DFT results

bare Cu(111) surface, tris(dimethylamino)silane adsorbed on a full inhibitor layer of aniline (bound by aniline → C6H6N* + ½ H2; 5.4 per nm²), less one molecule per cell,, 1.48 nm² of surface per supercell / r²SCAN+rVV10 / shortest distance from the molecule's N to an inhibitor's H: 2.46 Å / precursor Si height above the top non-hydrogen atom of the undisturbed layer: 2.5 Å / net charge of the adsorbed molecule by Bader charge analysis: 0.00 e
bare TiN(100), (ethylcyclopentadienyl)(pyrrolyl)ruthenium adsorbed on a full inhibitor layer of butanethiol (bound by BuSH → C4H9S* + ½ H2; 5.6 per nm²), less one molecule per cell,, 1.78 nm² cell / r²SCAN+rVV10 (remark: the reference layer relaxed to a lower form) / shortest distance from the molecule's N to an inhibitor's H: 2.58 Å / precursor Ru height above the top non-hydrogen atom of the undisturbed layer: 2.8 Å / net charge of the adsorbed molecule by Bader charge analysis: 0.01 e